Computed values

According to r2SCAN with spin–orbit coupling, electrons in the conduction band of CuGePS (R3m, #160) (remark: The undoped crystal's own electrons and holes change the coefficient by 10 μV/K or more up to 10¹⁹ per cm³ at 300 K, up to 10²⁰ at 600 K and up to 10²⁰ at 900 K, and the second set's often at heavier doping and lower temperature too. Those values hang on the gap, and on giving electrons and holes the same relaxation time. r2SCAN usually makes a gap too narrow. HSE06 gives these bands a gap of 0.63 eV) has a thermopower S with 1e+18 carriers/cm³ at 300 K of -89 μV/K, a thermopower S with 1e+19 carriers/cm³ at 300 K of -146 μV/K, a thermopower S with 1e+20 carriers/cm³ at 300 K of -108 μV/K and a thermopower S with 1e+21 carriers/cm³ at 300 K of -37 μV/K.

According to r2SCAN with spin–orbit coupling, electrons in the conduction band of Na2C6O4Br2·4H2O (P-1, #2) (remark: The undoped crystal's own electrons and holes change the coefficient by 10 μV/K or more up to 10¹⁸ per cm³ at 900 K, and the second set's often at heavier doping and lower temperature too. Those values hang on the gap, and on giving electrons and holes the same relaxation time. r2SCAN usually makes a gap too narrow. HSE06 gives these bands a gap of 2.34 eV; The electrons are so heavy that they may hop rather than move in bands, which the calculation assumes) has a thermopower S with 1e+18 carriers/cm³ at 300 K of -701 μV/K, a thermopower S with 1e+19 carriers/cm³ at 300 K of -502 μV/K, a thermopower S with 1e+20 carriers/cm³ at 300 K of -303 μV/K and a thermopower S with 1e+21 carriers/cm³ at 300 K of -97 μV/K.

At the HSE06 with spin–orbit coupling level, holes in Be2Ge2As3P (C2) shows a thermopower S with 1e+18 carriers/cm³ at 300 K of 391 μV/K, a thermopower S with 1e+19 carriers/cm³ at 300 K of 217 μV/K, a thermopower S with 1e+20 carriers/cm³ at 300 K of 99 μV/K and a thermopower S with 1e+21 carriers/cm³ at 300 K of 35 μV/K.

At the HSE06 with spin–orbit coupling level, electrons in the conduction band of Rb2TeSe2 (Cmc21, #36) shows a thermopower S with 1e+18 carriers/cm³ at 300 K of -508 μV/K, a thermopower S with 1e+19 carriers/cm³ at 300 K of -311 μV/K, a thermopower S with 1e+20 carriers/cm³ at 300 K of -124 μV/K and a thermopower S with 1e+21 carriers/cm³ at 300 K of -19 μV/K.

According to HSE06 with spin–orbit coupling, holes in YCuPb (P63mc) has a thermopower S with 1e+18 carriers/cm³ at 300 K of -15 μV/K, a thermopower S with 1e+19 carriers/cm³ at 300 K of -15 μV/K, a thermopower S with 1e+20 carriers/cm³ at 300 K of -15 μV/K and a thermopower S with 1e+21 carriers/cm³ at 300 K of 8 μV/K.

At the r2SCAN with spin–orbit coupling level, electrons in the conduction band of RbHoSe2 (R-3m, #166) shows a thermopower S with 1e+18 carriers/cm³ at 300 K of -529 μV/K, a thermopower S with 1e+19 carriers/cm³ at 300 K of -332 μV/K, a thermopower S with 1e+20 carriers/cm³ at 300 K of -151 μV/K and a thermopower S with 1e+21 carriers/cm³ at 300 K of -41 μV/K.

At the r2SCAN with spin–orbit coupling level, electrons in the conduction band of Sr2OI2 (Ibam, #72) shows a thermopower S with 1e+18 carriers/cm³ at 300 K of -410 μV/K, a thermopower S with 1e+19 carriers/cm³ at 300 K of -219 μV/K and a thermopower S with 1e+20 carriers/cm³ at 300 K of -71 μV/K.

According to HSE06 with spin–orbit coupling, free holes in Tl2CdGeTe4 (I-42m, #121) has a thermopower S with 1e+18 carriers/cm³ at 300 K of 419 μV/K, a thermopower S with 1e+19 carriers/cm³ at 300 K of 226 μV/K, a thermopower S with 1e+20 carriers/cm³ at 300 K of 71 μV/K and a thermopower S with 1e+21 carriers/cm³ at 300 K of 29 μV/K.

According to r2SCAN with spin–orbit coupling, electrons in the conduction band of OsAl2 (I4/mmm, #139) (remark: The undoped crystal's own electrons and holes change the coefficient by 10 μV/K or more up to 10¹⁹ per cm³ at 600 K and up to 10²⁰ at 900 K, and the second set's often at heavier doping and lower temperature too. Those values, of which some even have their sign reversed, hang on the gap, and on giving electrons and holes the same relaxation time. HSE06 gives these bands a gap of 1.05 eV) has a thermopower S with 1e+18 carriers/cm³ at 300 K of -563 μV/K, a thermopower S with 1e+19 carriers/cm³ at 300 K of -366 μV/K, a thermopower S with 1e+20 carriers/cm³ at 300 K of -182 μV/K and a thermopower S with 1e+21 carriers/cm³ at 300 K of -81 μV/K.

At the r2SCAN with spin–orbit coupling level, electrons in the conduction band of Zn2TiF8 (C2/m, #12) (remark: The electrons are so heavy that they may hop rather than move in bands, which the calculation assumes) shows a thermopower S with 1e+18 carriers/cm³ at 300 K of -718 μV/K, a thermopower S with 1e+19 carriers/cm³ at 300 K of -520 μV/K, a thermopower S with 1e+20 carriers/cm³ at 300 K of -324 μV/K and a thermopower S with 1e+21 carriers/cm³ at 300 K of -145 μV/K.

According to HSE06 with spin–orbit coupling, electrons in the conduction band of Ba2WO5 (Pnma, #62) has a thermopower S with 1e+18 carriers/cm³ at 300 K of -667 μV/K, a thermopower S with 1e+19 carriers/cm³ at 300 K of -468 μV/K, a thermopower S with 1e+20 carriers/cm³ at 300 K of -270 μV/K and a thermopower S with 1e+21 carriers/cm³ at 300 K of -77 μV/K.

According to r2SCAN with spin–orbit coupling, electrons in the conduction band of Nb2P4O15 (P21, #4) (remark: The electrons are so heavy that they may hop rather than move in bands, which the calculation assumes) has a thermopower S with 1e+18 carriers/cm³ at 300 K of -666 μV/K, a thermopower S with 1e+19 carriers/cm³ at 300 K of -468 μV/K, a thermopower S with 1e+20 carriers/cm³ at 300 K of -269 μV/K and a thermopower S with 1e+21 carriers/cm³ at 300 K of -68 μV/K.

At the r2SCAN with spin–orbit coupling level, electrons in the conduction band of perovskite strontium germanate (remark: The undoped crystal's own electrons and holes change the coefficient by 10 μV/K or more up to 10¹⁸ per cm³ at 900 K, and the second set's often at heavier doping and lower temperature too. Those values hang on the gap, and on giving electrons and holes the same relaxation time. r2SCAN usually makes a gap too narrow. HSE06 gives these bands a gap of 2.01 eV) shows a thermopower S with 1e+18 carriers/cm³ at 300 K of -277 μV/K, a thermopower S with 1e+19 carriers/cm³ at 300 K of -109 μV/K and a thermopower S with 1e+20 carriers/cm³ at 300 K of -28 μV/K.

At the r2SCAN with spin–orbit coupling level, electrons in the conduction band of D024 HfPd3 (P63/mmc, #194) (remark: The undoped crystal's own electrons and holes change the coefficient by 10 μV/K or more up to 10²¹ per cm³ at 300 K, up to 10²¹ at 600 K and up to 10²¹ at 900 K, and the second set's often at heavier doping and lower temperature too. Those values, of which some even have their sign reversed, hang on the overlap, and on giving electrons and holes the same relaxation time. HSE06 gives these bands no gap) shows a thermopower S with 1e+18 carriers/cm³ at 300 K of 2 μV/K, a thermopower S with 1e+19 carriers/cm³ at 300 K of 2 μV/K, a thermopower S with 1e+20 carriers/cm³ at 300 K of 2 μV/K and a thermopower S with 1e+21 carriers/cm³ at 300 K of 2 μV/K.

At the HSE06 with spin–orbit coupling level, holes in AgTaWO6 (R3) shows a thermopower S with 1e+18 carriers/cm³ at 300 K of 759 μV/K, a thermopower S with 1e+19 carriers/cm³ at 300 K of 561 μV/K, a thermopower S with 1e+20 carriers/cm³ at 300 K of 363 μV/K and a thermopower S with 1e+21 carriers/cm³ at 300 K of 168 μV/K.

According to HSE06 with spin–orbit coupling, free holes in Sr3SnSe4 (P4/mmm, #123) has a thermopower S with 1e+18 carriers/cm³ at 300 K of 415 μV/K, a thermopower S with 1e+19 carriers/cm³ at 300 K of 219 μV/K and a thermopower S with 1e+20 carriers/cm³ at 300 K of 52 μV/K.

According to r2SCAN with spin–orbit coupling, electrons in the conduction band of Ho(OH)3 (holmium hydroxide) (P63/m, #176) has a thermopower S with 1e+18 carriers/cm³ at 300 K of -421 μV/K, a thermopower S with 1e+19 carriers/cm³ at 300 K of -229 μV/K and a thermopower S with 1e+20 carriers/cm³ at 300 K of -78 μV/K.

At the HSE06 with spin–orbit coupling level, electrons in the conduction band of PdSe (palladium(II) selenide) (P42/m, #84) shows a thermopower S with 1e+18 carriers/cm³ at 300 K of -369 μV/K, a thermopower S with 1e+19 carriers/cm³ at 300 K of -184 μV/K and a thermopower S with 1e+20 carriers/cm³ at 300 K of -50 μV/K.

According to HSE06 with spin–orbit coupling, free holes in Na3BiO3 (I-43m, #217) (remark: The holes are so heavy that they may hop rather than move in bands, which the calculation assumes) has a thermopower S with 1e+18 carriers/cm³ at 300 K of 823 μV/K, a thermopower S with 1e+19 carriers/cm³ at 300 K of 625 μV/K, a thermopower S with 1e+20 carriers/cm³ at 300 K of 426 μV/K and a thermopower S with 1e+21 carriers/cm³ at 300 K of 224 μV/K.

According to HSE06 with spin–orbit coupling, holes in Ag2ZnGeSe4 (I-4) has a thermopower S with 1e+18 carriers/cm³ at 300 K of 441 μV/K, a thermopower S with 1e+19 carriers/cm³ at 300 K of 256 μV/K, a thermopower S with 1e+20 carriers/cm³ at 300 K of 125 μV/K and a thermopower S with 1e+21 carriers/cm³ at 300 K of 57 μV/K.

At the HSE06 with spin–orbit coupling level, free holes in BaPtO2 (Cmcm, #63) shows a thermopower S with 1e+18 carriers/cm³ at 300 K of 702 μV/K, a thermopower S with 1e+19 carriers/cm³ at 300 K of 504 μV/K, a thermopower S with 1e+20 carriers/cm³ at 300 K of 306 μV/K and a thermopower S with 1e+21 carriers/cm³ at 300 K of 106 μV/K.

At the r2SCAN with spin–orbit coupling level, electrons in the conduction band of YPtGe2 (Immm, #71) (remark: The undoped crystal's own electrons and holes change the coefficient by 10 μV/K or more up to 10²¹ per cm³ at 300 K, up to 10²¹ at 600 K and up to 10²¹ at 900 K, and the second set's often at heavier doping and lower temperature too. Those values, of which some even have their sign reversed, hang on the overlap, and on giving electrons and holes the same relaxation time. HSE06 gives these bands no gap) shows a thermopower S with 1e+18 carriers/cm³ at 300 K of 3 μV/K, a thermopower S with 1e+19 carriers/cm³ at 300 K of 3 μV/K, a thermopower S with 1e+20 carriers/cm³ at 300 K of 3 μV/K and a thermopower S with 1e+21 carriers/cm³ at 300 K of 1 μV/K.

At the r2SCAN with spin–orbit coupling level, electrons in the conduction band of CaAgBi (P63/mmc, #194) (remark: The undoped crystal's own electrons and holes change the coefficient by 10 μV/K or more up to 10²⁰ per cm³ at 300 K, up to 10²¹ at 600 K and up to 10²¹ at 900 K, and the second set's often at heavier doping and lower temperature too. Those values hang on the overlap, and on giving electrons and holes the same relaxation time. r2SCAN can close a real gap. HSE06 gives these bands no gap) shows a thermopower S with 1e+18 carriers/cm³ at 300 K of -39 μV/K, a thermopower S with 1e+19 carriers/cm³ at 300 K of -39 μV/K, a thermopower S with 1e+20 carriers/cm³ at 300 K of -39 μV/K and a thermopower S with 1e+21 carriers/cm³ at 300 K of -32 μV/K.

According to r2SCAN with spin–orbit coupling, electrons in the conduction band of wurtzite aluminum phosphide (P63mc, #186) has a thermopower S with 1e+18 carriers/cm³ at 300 K of -509 μV/K, a thermopower S with 1e+19 carriers/cm³ at 300 K of -314 μV/K, a thermopower S with 1e+20 carriers/cm³ at 300 K of -142 μV/K and a thermopower S with 1e+21 carriers/cm³ at 300 K of -61 μV/K.

At the HSE06 with spin–orbit coupling level, electrons in ScPtP (Pnma) shows a thermopower S with 1e+18 carriers/cm³ at 300 K of -7 μV/K, a thermopower S with 1e+19 carriers/cm³ at 300 K of -8 μV/K, a thermopower S with 1e+20 carriers/cm³ at 300 K of -14 μV/K and a thermopower S with 1e+21 carriers/cm³ at 300 K of -14 μV/K.

According to HSE06 with spin–orbit coupling, free holes in Pb2SiO4 (lead orthosilicate) (P-1, #2) has a thermopower S with 1e+18 carriers/cm³ at 300 K of 576 μV/K, a thermopower S with 1e+19 carriers/cm³ at 300 K of 379 μV/K, a thermopower S with 1e+20 carriers/cm³ at 300 K of 194 μV/K and a thermopower S with 1e+21 carriers/cm³ at 300 K of 67 μV/K.

At the r2SCAN with spin–orbit coupling level, free holes in tetragonal thallium monoselenide (remark: The undoped crystal's own electrons and holes change the coefficient by 10 μV/K or more up to 10¹⁸ per cm³ at 300 K, up to 10¹⁹ at 600 K and up to 10²⁰ at 900 K, and the second set's often at heavier doping and lower temperature too. Those values, of which some even have their sign reversed, hang on the gap, and on giving electrons and holes the same relaxation time. r2SCAN usually makes a gap too narrow. HSE06 gives these bands a gap of 0.44 eV) shows a thermopower S with 1e+18 carriers/cm³ at 300 K of 58 μV/K, a thermopower S with 1e+19 carriers/cm³ at 300 K of 200 μV/K and a thermopower S with 1e+20 carriers/cm³ at 300 K of 65 μV/K.

According to r2SCAN with spin–orbit coupling, free holes in MgRuSn4 (I4/mcm, #140) (remark: The undoped crystal's own electrons and holes change the coefficient by 10 μV/K or more up to 10²¹ per cm³ at 300 K, up to 10²¹ at 600 K and up to 10²¹ at 900 K, and the second set's often at heavier doping and lower temperature too. Those values, of which some even have their sign reversed, hang on the overlap, and on giving electrons and holes the same relaxation time. HSE06 gives these bands no gap) has a thermopower S with 1e+18 carriers/cm³ at 300 K of -1 μV/K, a thermopower S with 1e+19 carriers/cm³ at 300 K of -1 μV/K, a thermopower S with 1e+20 carriers/cm³ at 300 K of 3 μV/K and a thermopower S with 1e+21 carriers/cm³ at 300 K of 9 μV/K.

At the HSE06 with spin–orbit coupling level, free holes in Cu2O (cuprous oxide) (Cmcm, #63) shows a thermopower S with 1e+18 carriers/cm³ at 300 K of 665 μV/K, a thermopower S with 1e+19 carriers/cm³ at 300 K of 468 μV/K, a thermopower S with 1e+20 carriers/cm³ at 300 K of 278 μV/K and a thermopower S with 1e+21 carriers/cm³ at 300 K of 127 μV/K.

At the HSE06 with spin–orbit coupling level, free holes in CaTaO2N (calcium tantalum oxynitride) (Pmc21, #26) shows a thermopower S with 1e+18 carriers/cm³ at 300 K of 660 μV/K, a thermopower S with 1e+19 carriers/cm³ at 300 K of 462 μV/K, a thermopower S with 1e+20 carriers/cm³ at 300 K of 264 μV/K and a thermopower S with 1e+21 carriers/cm³ at 300 K of 62 μV/K.

At the r2SCAN with spin–orbit coupling level, free holes in Be2SnSiP4 (I-4, #82) shows a thermopower S with 1e+18 carriers/cm³ at 300 K of 458 μV/K, a thermopower S with 1e+19 carriers/cm³ at 300 K of 269 μV/K, a thermopower S with 1e+20 carriers/cm³ at 300 K of 114 μV/K and a thermopower S with 1e+21 carriers/cm³ at 300 K of 45 μV/K.

According to r2SCAN with spin–orbit coupling, free holes in La4TiO4Se4 (C2/m, #12) (remark: The undoped crystal's own electrons and holes change the coefficient by 10 μV/K or more up to 10¹⁸ per cm³ at 600 K and up to 10¹⁹ at 900 K, and the second set's often at heavier doping and lower temperature too. Those values, of which some even have their sign reversed, hang on the gap, and on giving electrons and holes the same relaxation time. r2SCAN usually makes a gap too narrow. HSE06 gives these bands a gap of 1.42 eV) has a thermopower S with 1e+18 carriers/cm³ at 300 K of 621 μV/K, a thermopower S with 1e+19 carriers/cm³ at 300 K of 424 μV/K, a thermopower S with 1e+20 carriers/cm³ at 300 K of 238 μV/K and a thermopower S with 1e+21 carriers/cm³ at 300 K of 74 μV/K.